DFT results

r2SCAN gives an added fluorine atom in amorphous MoN (in one cell, at the most stable site, with nearby atoms Mo 2.14, Mo 2.16, N 2.53 Å away, without zero-point energy) (remark: not checked against measurements; a learned potential made the glass) a solution energy at the most stable site (per atom, from F2 gas) of -3.51 eV.
r²SCAN+rVV10//rev-vdW-DF2 gives TiCl3 adsorbed on Si-terminated C54-TiSi2(111) precovered with 13.2 Si per nm² (1.36 nm² cell) (remark: the same calculation in rev-vdW-DF2 missed its lab check on clean surfaces; the search may have missed a lower arrangement of the layer) an adsorption energy (negative if bound) of -2.13 eV and a change in adsorption energy from the clean surface (positive if weaker) of -0.34 eV.
HSE06-D3(BJ)//r²SCAN+rVV10 predicts that the reaction HCOOH → O2CH* + H* (by O-H scission) on a-Al₂O₃ slab with 7.2 surface OH per nm² (1.11 nm² cell) (remark: not checked against measurements; one patch of a glass that a learned potential made; the slab has a lower form) has a reaction energy (from the separated reactants to the adsorbed products, with the surface annealed) of -1.42 eV.
HISS gives an O vacancy in the interfacial region between Al₂O₃ and the As-terminated In₀.₅Ga₀.₅As(001) substrate (5.2 Å into the amorphous Al2O3 from interface 1, the upper As-terminated (001) face of In0.5Ga0.5As against Al2O3, at a site bonded to 3 Al) (remark: one site in one model; the glass itself may hold the carrier; the same calculation in HSE06 missed its lab check) a transition level above valence band of In0.5Ga0.5As (+1/0) of 0.64 eV.
CCSD(T)//PBE0-D3(BJ) gives the gas-phase reaction InEtCl2 → InHCl2 + C2H4 (remark: not checked against measurements) an activation enthalpy at 298 K (one step) of 208.1 kJ/mol.
r²SCAN+rVV10 gives polar Pca2₁ ZrO₂ with cation-site Nb and anion-site N fractions of 3.12% and 1.56% respectively (stress-free, one quasi-random Zr31NbO63N cell) an effective coordination number of N of 3.3 and a mean bond length of N of 2.090 Å.
LDA on r²SCAN+rVV10 geometries predicts that a shorted capacitor of wurtzite Al0.67Sc0.33N (0001) between Al(111) electrodes (8 cation planes thick, ordered alloy with zigzag chains of the rarer cation, fcc Al strained to fit the film, abrupt single-domain model, with 1/3 F added for each outermost cation at its top interface, polarized away from the top interface) (remark: the same calculation in HSE06 missed its lab check; an electrode reconstructed) has an electron barrier (interface that the polarization points away from) of 1.30 eV, an electron barrier (interface that the polarization points toward) of 0.67 eV, a hole barrier (interface that the polarization points away from) of 1.29 eV and a hole barrier (interface that the polarization points toward) of 1.92 eV.
r²SCAN + T-matrix and Boltzmann transport gives a substitutional platinum dopant in diamond cubic Si (charge +1, 1 unpaired electron, no free-carrier scattering, 1e20 defects/cm³) (remark: this method missed its lab check on dopants that give free carriers; leaves out scattering by the defect's spin or reorientation; rough, as its electronic state depends on the k-points) a mean phonon-defect scattering rate (1 THz) of 3.9 ns⁻¹, a mean phonon-defect scattering rate (1.5 THz) of 77 ns⁻¹, a mean phonon-defect scattering rate (2 THz) of 610 ns⁻¹, a mean phonon-defect scattering rate (3 THz) of 290 ns⁻¹, a mean phonon-defect scattering rate (4 THz) of 140 ns⁻¹ and a mean phonon-defect scattering rate (6 THz) of 130 ns⁻¹.
harmonic transition-state theory on r²SCAN+rVV10//rev-vdW-DF2 gives the reaction cyclo[CCHCHCHCHCH]* → CHCHCHCHCHC* on N/Ti-terminated TiN(100) (remark: the same calculation in rev-vdW-DF2 missed its lab check on barriers) a log10 of the forward rate constant in s⁻¹ (200 °C) of -11.0, a log10 of the forward rate constant in s⁻¹ (300 °C) of -7.0, a log10 of the forward rate constant in s⁻¹ (400 °C) of -4.3 and a log10 of the backward rate constant in s⁻¹ (300 °C) of 9.9.
r²SCAN + spin-orbit coupling + Boltzmann transport with a constant mean free path gives orthorhombic LiCa₂Ge₃ in Pnnm (r2SCAN structure, axes c < a < b) (remark: the same calculation in r2SCAN missed its lab check; so anisotropic that a polycrystal's value can lie far from the mean; numerically unsure, as it hardly conducts in one direction) an ordinary weak-field Hall coefficient at 295 K (negative if electron-like) (field along a) of 0.786 ×10⁻¹⁰ m³/C, an ordinary weak-field Hall coefficient at 295 K (negative if electron-like) (field along b) of 13.8 ×10⁻¹⁰ m³/C, an ordinary weak-field Hall coefficient at 295 K (negative if electron-like) (field along c) of 12.7 ×10⁻¹⁰ m³/C and an ordinary weak-field Hall coefficient at 295 K (negative if electron-like) (averaged over directions) of 9.11 ×10⁻¹⁰ m³/C.
r²SCAN+rVV10 predicts that wurtzite AlN with La on 16.7% of the cation sites ((0001) film at +3% biaxial strain, one quasi-random Al40La8N48 cell, lowest unconstrained path found for polarization reversal in 48 formula units) (remark: not checked against measurements) has a switching barrier of 36.4 meV per formula unit.
CCSD(T)//PBE0-D3(BJ) gives the gas-phase reaction RhBr3 + NH3 → RhBr2(NH2) + HBr (remark: not checked against measurements; a ground state's spin is unsure) a reaction enthalpy at 298 K of 26.9 kJ/mol.
HSE06 predicts that cubic La₄CoCd in F-43m (r2SCAN structure) has a mean Fermi velocity of 2.45 ×10⁵ m/s.
harmonic transition-state theory on r²SCAN+rVV10//rev-vdW-DF2 gives MoF₂* → MoF* + F* on Mo(110) precovered with 6.2 I/nm² (1.12 nm² cell) (remark: the same calculation in rev-vdW-DF2 missed its lab check on clean surfaces' barriers; the saddle has no imaginary mode on a rigid slab) a log10 of the forward rate constant in s⁻¹ (200 °C) of 8.0, a log10 of the forward rate constant in s⁻¹ (300 °C) of 8.9, a log10 of the forward rate constant in s⁻¹ (400 °C) of 9.5 and a log10 of the backward rate constant in s⁻¹ (300 °C, per site at unit coverages) of 7.3.
rev-vdW-DF2 gives CH₃CH* on Si-terminated CoSi₂(111) (remark: this method missed its lab check) a formation energy (against CH4(g) and H2(g)) of 1.37 eV.
ωB97M-V//r²SCAN+rVV10 gives the reaction N-H* + Hf(MeCp)2Me2 → N-Hf(MeCp)2Me* + CH4 (with that N pulled off the surface in the product's settled form, so that the unit has no bond to the surface; Hf(MeCp)2Me2 = dimethylbis(methylcyclopentadienyl)hafnium) on AlN(0001), with NH2 on three in four of the top Al atoms and NH3 on the rest (1.00 nm² cell) (remark: r2SCAN+rVV10 missed its lab check on barriers; the polar slab has an unscreened field; the saddle covers only part of the step) an activation barrier (from the adsorbed state) of 2.32 eV and a transition-state energy (relative to the separated reactants) of 1.49 eV.
LAK + Landauer transport gives the asymmetric Σ3 [1-10] tilt grain boundary with (55-1)/(117) boundary planes in fcc Au (remark: the same calculation in r2SCAN missed its lab check) a specific resistance of 0.162 fΩ m², a mean electron reflection probability (incident from the (55-1) grain) of 13.8 %, a mean electron reflection probability (incident from the (117) grain) of 11.3 % and a Landauer conductance per area of 0.7767 ×10¹⁵ S/m².
HSE06 on r²SCAN+rVV10 geometries predicts that h-BN-like Al₀.₇₅Sc₀.₂₅N with 12.5% Ti and 4.17% compensating vacancies on the cation sublattice, constrained to be planar (stress-free, one quasi-random Al28Sc12Ti6N48 cell) (remark: this method missed its lab check) has a computed band gap (counting any defect levels) of 2.44 eV.
PBEsol (partly with r²SCAN force constants) + T-matrix and Boltzmann transport gives zirconium on the silicon site in zinc blende Ge₀.₅Si₀.₅ in F-43m (ordered model, neutral, Zr relaxed off the site, 1e20 defects/cm³) (remark: the same calculation in r2SCAN missed its lab check; from a small supercell, whose images affect the defect strongly; the real, disordered material conducts heat much less well) a mean phonon-defect scattering rate from the mass change alone (0.5 THz) of 0.0094 ns⁻¹, a mean phonon-defect scattering rate from the mass change alone (1 THz) of 0.18 ns⁻¹, a mean phonon-defect scattering rate from the mass change alone (1.5 THz) of 1.4 ns⁻¹, a mean phonon-defect scattering rate from the mass change alone (2 THz) of 14 ns⁻¹, a mean phonon-defect scattering rate from the mass change alone (3 THz) of 23 ns⁻¹ and a mean phonon-defect scattering rate from the mass change alone (4 THz) of 16 ns⁻¹.
ωB97M-V/SMD//B3LYP-D4 predicts that the reaction HF + Si(OH)₂(SiH₃)₂ → SiF(OH)₂(SiH₃) + SiH₄ in aqueous solution (undissociated molecules at 1 mol/L in pure water, no explicit solvent) (remark: checked against only a few measurements; the continuum hydrates HF too weakly) has a Gibbs energy of reaction at 25 °C of -163.4 kJ/mol and an electronic energy of reaction of -156.4 kJ/mol.
r2SCAN predicts that AlN (wurtzite), Ga content 4.17% and Lu content 4.17% of cation sites (stress-free, one quasi-random Al44Ga2Lu2N48 cell) (remark: not checked against measurements) has a lattice constant a of 3.136 Å and a lattice constant c of 5.012 Å.
rev-vdW-DF2 predicts that ring-C6 adsorbed on Si-terminated TaSi2(10-12) (ring-C6: a ring of bare carbon atoms) (remark: the surface itself rearranges) has a shortest bond from adsorbate C to surface Ta of 2.25 Å, a shortest bond from adsorbate C to surface Si of 1.87 Å and a longest C-C bond length within the adsorbate of 1.48 Å.
PBEsol predicts that randomly placed O atoms on N sites in HfN in Fm-3m (2.9 per 100 lattice sites, or 6% of the N sites) has a density of states at the Fermi level of 0.29 states/(eV atom).
HSE06 on r²SCAN geometries predicts that a Zn atom (bonded to 4 O at 1.95 to 2.02 Å) in a-InGaZnO (In:Ga:Zn = 1:1:4) (defect-free, quenched sample 3) (remark: such values missed their lab check; a learned potential made the glass) has a quadrupole coupling C_Q of ⁶⁷Zn of 16.5 MHz.